Computed values

Compound & Space group & Case & Theory & Remark & E_surf [J/m^2] \\
\hline
monoclinic HfZr₂Ti₃N₆ & C2/m, monoclinic & (100)-oriented surface, 14.0 Å film & SevenNet-0 (machine-learned potential) & - & 2.18 \\
tetragonal SrNi₂As₂ & I4/mmm, tetragonal & (101)-oriented surface, 11.4 Å film & RPBE & doubtful: it includes the strain energy of another functional's geometry & 0.66 \\
W2Mo & P-3m1 & (10-10) surface, 3.8 Å film & MACE-MPA-0 (machine-learned potential) & - & 3.33 \\
monoclinic PtPdTe₄ & C2/m, monoclinic & (010)-oriented surface, 4.0 Å film & DFT-PBEsol & - & 0.66 \\
rhombohedral Pt₂Cu₃ & R3̄m, rhombohedral & (101̄1)-oriented surface, 9.2 Å film & DFT-PBEsol & - & 2.05 \\
rhombohedral ordered In₀.₂₅Ga₀.₅Al₀.₂₅As & R3m, rhombohedral & (112̄0)-oriented surface, 6.2 Å film & AM05 & doubtful: it includes the strain energy of another functional's geometry & 0.64 \\
cubic AlP & - & (110)-oriented surface, 3.9 Å film & PET-MAD-S 1.6 (machine-learned potential) & - & 0.79 \\
monoclinic ordered Si₀.₅Ge₀.₂₅Sn₀.₂₅ & Cm, monoclinic & (010)-oriented surface, 10.3 Å film & DFT-PBEsol & - & 0.73 \\
monoclinic PtNiGe₂ & P2₁/c, monoclinic & (010)-oriented surface, 8.9 Å film & DFT-PBEsol & - & 1.31 \\
InN & - & (101̄0)-oriented surface, 12.2 Å film & DFT (r2SCAN) & - & 1.44 \\
tetragonal MnSn₂ & I4/mcm, tetragonal & (101)-oriented surface, 10.3 Å film & DFT (r2SCAN) & doubtful: it includes the strain energy of another functional's geometry & 0.60 \\
hexagonal Mg₅In & P6̄2m, hexagonal & (101̄0)-oriented surface, 4.8 Å film & DFT-PBEsol & - & 0.81 \\